Simulation summary

Crystal	Space group	Method	Remark	Share of the equilibrium shape on its main form of face [%]
TiCu3Al	R-3m	r2SCAN meta-GGA	67% if the elements aren't told apart	35
Ta3V7Si6	Cm	r2SCAN meta-GGA	29% if the elements aren't told apart	17
Sc3SbTe2	Immm	r²SCAN+rVV10	94% if the elements aren't told apart	60
Sc5Hf5Si6	Amm2	r²SCAN+rVV10	45% if the elements aren't told apart	30
ZrVMo	Imma	r2SCAN meta-GGA	64% if the elements aren't told apart	29
Fe8Co2Si	R-3m	r2SCAN meta-GGA	47% if the elements aren't told apart	23
Ta5Nb5Mo2	C2/m	r2SCAN meta-GGA	69% if the elements aren't told apart	24
CdIn4Sb4S	Cm	r²SCAN+rVV10	-	34